DFT results

- NbO in Pm-3m: r²SCAN net magnetic moment 0.00 μB per atom
- Fe2Pt in I41/amd: r²SCAN density 12.69 g/cm³, energy above competing phases 34 meV/atom, cohesive energy 5.22 eV/atom, states at Fermi level 0.64 per eV per atom